crystal & space group & method & cohesive energy [eV per atom] & measured \\
\hline
orthorhombic silicon disulfide & Ibam & AFQMC & 4.372 & cohesive energy 4.21 eV per atom (heats of formation) \\
SrBaH3Br & C2/m & AFQMC & 3.123 & - \\
GaLi2BS4 & I-4 & AFQMC & 4.123 & - \\
RbH & R3m & AFQMC & 1.800 & RbH (Fm-3m): cohesive energy 82.8 kcal/mol (298 K) \\
Li3ClI2 & Imm2 & AFQMC & 3.154 & - \\
MgSrO2 & R-3m & AFQMC & 4.995 & - \\
Al2ZnSiN4 & Pm & AFQMC & 5.326 & - \\
potassium hexahydridosilicate & Fm-3m & AFQMC & 2.525 & - \\